Calculations on a one-layer CuInP2Se6 sheet adopting the CuInP2S6 structure (at -4% biaxial strain, relaxed from a polar start, dipole pointing down) with r2SCAN+rVV10 (remark: not checked against measurements; it has no polar well) yield a smallest Cu-Se separation for Cu atoms having 6 neighbors of 2.61 Å, a max d(Cu-Se) for CN(Cu) = 6 of 2.64 Å, a smallest In-Se separation for In atoms having 6 neighbors of 2.73 Å and a max d(In-Se) for CN(In) = 6 of 2.74 Å.